Calculated properties

HSE06 run on GeBiSbS4, nanosheet (remark: doubtful) finished: electron affinity = 5.94 eV
r2SCAN run on monoclinic HfLi2S2Se [#12] finished: hole mass (harmonic mean over directions) = 0.707 m_e
HSE06@PBE run on In2AlN3 [P3m1], +1% uniaxial strain along [0001] finished: calculated smallest direct gap = 1.238 eV
PET-OMAD-S (machine-learned potential) run on monoclinic Ga2F3 [#12] finished: volume = 14.2 Å³/atom
MACE-MPA-0 (machine-learned potential) run on cubic SnNiPtMn [#216], pressure: 4 GPa finished: volume = 15.2 Å³/atom
LDA run on orthorhombic AuNa4H3 [#69] (remark: doubtful: it includes the strain energy of another functional's geometry) finished: formation energy = -0.16 eV/atom
r2SCAN0 run on trigonal zirconium(IV) molybdate (ZrMo2O8) [#164], pressure: 6 GPa finished: calculated band gap = 5.36 eV
PBEsol run on SiO2 [P6222] (remark: doubtful) finished: hole mass (harmonic mean over directions) = 2.807 m_e
r2SCAN run on tetragonal Cu2RhIrMo4 [#123], -1.5% isotropic strain within the (001) plane finished: density of states within about 0.2 eV of the Fermi level = 0.990 states/eV per atom, energy relative to the unstrained cell = 7.514 meV/atom, mean in-plane stress, positive in tension = -6.177 GPa
HSEsol run on trigonal GaZn2Y3 [#164] finished: calculated band gap = 0.00 eV
r2SCAN run on tetragonal Cd4NiLa2Ge2 [#139] finished: volume = 23.4 Å³/atom
HSE06+D3(BJ) run on monoclinic chloroaniline (C6H6ClN) [#11] finished: calculated band gap = 4.89 eV
r2SCAN run on ScB6As7 [R3] finished: formation energy = -0.02 eV/atom
PBEsol run on tetragonal AlAg2Ti3 [#123] finished: elastic constant C33 = 185.6 GPa, elastic constant C44 = 87.45 GPa, Poisson's ratio (Hill average) = 0.323, longitudinal speed of sound in a polycrystal = 5.400 km/s, transverse speed of sound in a polycrystal = 2.761 km/s, elastic Debye temperature = 364.7 K
r2SCAN+D3(BJ) run on monoclinic AlAsSe [#11] finished: lattice constant a = 6.360 Å, lattice constant b = 3.713 Å, lattice constant c = 7.068 Å, density = 3.795 g/cm³, mean distance to the nearest neighbour = 2.424 Å, β of the conventional cell = 108.5 °
PBEsol run on trigonal Co6USc3Ge2 [#156] finished: density of states within about 0.4 eV of the Fermi level = 1.115 states/eV per atom